DFT results

At the r2SCAN level, CuMoTi [P4/nmm] ((100) in-plane biaxial strain of -0.75%) shows a N(E) within ~0.2 eV of E_F of 0.488 states/eV per atom, a ħω_p (directional average) of 4.622 eV, a directionally averaged resistivity–mean free path product of 11.62 10⁻¹⁶ Ω m², an elastic strain energy of 1.701 meV atom⁻¹ and a mean in-plane stress σ_∥ (positive = tensile) of -2.530 GPa. According to r2SCAN, LaO3Sc [C2/c] has a hole effective mass m_h* harmonically averaged over directions of 0.874 m₀, a G_VRH of 80.74 GPa, an isotropic Young's modulus in the Voigt–Reuss–Hill (VRH) scheme of 207.0 GPa, a max. Γ phonon freq. (computed cell) of 694.0 cm-1, a Poisson's ratio from the Hill-averaged bulk and shear moduli of 0.282 and a longitudinal wave speed c_L in a polycrystal of 6.781 km/s. According to TM, HfIn6Mg2Zr3 [I4mm] (P = 1.5 GPa) has an atomic volume of 21 Å³ per atom. At the PBEsol level, WN2 [P-6m2] (-1.2% biaxial strain in the (10-10) plane) shows a calculated band-gap energy of 1.2 eV. According to r2SCAN, O4Pb2Si [I4/mmm] has a m_e* of 0.34 m₀. According to PBEsol, CNbSnTa [P-3m1] (using the VNbCSn cell parameters) has a bulk resistivity at room temperature of 12 uOhm cm. At the r2SCAN-L level, La2Y2Sn2O [I4/mmm] shows a N(E) within ~0.2 eV of E_F of 1.084 states/eV per atom. At the LDA level, Au5Co [Cmmm] (remark: not the ground state; doubtful: it includes the strain energy of another functional's geometry) shows a ΔH_f of 0.2 eV atom⁻¹. At the PBEsol level, cubic F2Sr (shear strain of +4.5% between the [001] and [110] directions) shows a calculated band-gap energy of 6.9 eV. At the AM05 level, HfPtPdAu [I-4m2] shows an atomic volume of 16 Å³ per atom. At the r2SCAN+D3(BJ) level, Se2Te2TiZr [P3m1] (under uniaxial strain of +1% in the [11-20] direction) (remark: without LO-TO splitting) shows a highest Γ-point phonon frequency of 280 cm-1. At the HSE06 level, Ni2PtSi3 [P4/mmm] shows a ΔH_f of -0.3 eV atom⁻¹. At the r2SCAN level, AsCaMg2P [P3m1] (remark: without LO-TO splitting) shows a highest Γ-point phonon frequency of 312 cm-1. At the r2SCAN+rVV10 level, 3R-MoTe2 (P = 3 GPa) shows a ΔV/V of -6.510 %. According to GFN1-xTB (tight binding), B4AsP3 [P-43m] has a Vickers hardness H_V from an empirical formula of 20.06 GPa, a longitudinal wave speed c_L in a polycrystal of 9.696 km/s, a polycrystalline transverse sound velocity of 6.096 km/s and a Debye temperature from elastic wave velocities of 866.7 K. According to PBEsol, AgGeSb [P63mc] (remark: without LO-TO splitting) has a highest Γ-point phonon frequency of 150 cm-1.